Calculated properties

Task: estimate the PET-MAD-S 1.6 (machine-learned potential) result for SiC [Imm2] (external pressure of 2 GPa).
Answer: lowest optical phonon at the zone centre (negative if imaginary) 333.9 cm⁻¹

Q: What does r²SCAN give for NaClF₂ [R-3m]?
A: The density is 2.388 g/cm³, the mean distance to the nearest neighbour is 1.997 Å, the lattice constant a is 3.684 Å, the lattice constant c is 17.12 Å and the mean distance from the Na site to its 6 nearest neighbours is 2.337 Å.

Task: estimate the rSCAN result for AlBNP [Pmm2] (+2.4% uniaxial strain along [001], other dimensions held).
Answer: density of states within about 0.2 eV of the Fermi level 0.168 states/eV per atom and mean Fermi velocity 8.303 10⁵ m/s

Task: estimate the SevenNet-0 (machine-learned potential) result for Ga₄AsBi₃ [I-42m] (using the Ga₄AsSb₃ cell parameters) (remark: without LO-TO splitting).
Answer: top optical phonon 215 cm⁻¹

Q: What does LDA give for Ba3ZnN2O [P4/mmm]?
A: The volume is 20.9 Å³ per atom.

Task: estimate the PBEsol result for MgTiO₃ [Cmc2₁] (remark: doubtful: two programs disagree under PBEsol).
Answer: lowest optical phonon at the zone centre (negative if imaginary) 47.99 cm⁻¹

Task: estimate the SG4 result for Hg4ZnSe2Te3 [R3m].
Answer: lowest optical phonon at the zone centre (negative if imaginary) 16.25 cm⁻¹

Q: What does HISS+SOC give for Ti3Ir2Pt [P4/mmm] (+2.4% biaxial strain in the (001) plane)?
A: The volume is 15.1 Å³ per atom.

Task: estimate the rMS-RPBEl result for Ti₂MoAlC₂ [P3m1].
Answer: density of states within about 0.4 eV of the Fermi level 0.361 states/eV per atom

Q: What does PBEsol give for Ta3W2N5 [P-6m2]?
A: The bulk modulus is 378 GPa.

Task: estimate the PET-OMat-S (machine-learned potential) result for BeHg3S4 [P-43m].
Answer: bulk modulus 57 GPa

Q: What does r²SCAN give for Mg₃SSe₂ [Immm] (-1% biaxial strain parallel to (001))?
A: The lowest optical phonon at the zone centre (negative if imaginary) is 112.5 cm⁻¹, the mean lattice thermal conductivity at 300 K is 6.910 W/(m K) and the mean lattice thermal conductivity at 300 K with a single isotope of each element is 7.073 W/(m K).

Task: estimate the LDA result for Cu₂HgIn₂Se₅ [Cm].
Answer: computed band gap 0.00 eV

Task: estimate the rVV10 result for CrGa₂S₄ [P-3m1] (-0.75% biaxial strain parallel to (0001)) (remark: without LO-TO splitting).
Answer: top optical phonon 335 cm⁻¹

Task: estimate the r²SCAN result for Sr₂Ga₂Si₂PN₅ [P1].
Answer: energy of formation -0.94 eV per atom

Task: estimate the PBEsol result for RbHS [Cmcm] (at 3 GPa).
Answer: lowest optical phonon at the zone centre (negative if imaginary) 55.28 cm⁻¹, mean electronic relative permittivity 3.405 and long-wavelength refractive index (mean over directions) 1.845